{"compound": "BiIn", "space_group": "P4/nmm", "method": "optB88-vdW", "lowest q = 0 optical phonon frequency ν_opt (minus sign if imaginary) [1/cm]": 37.07}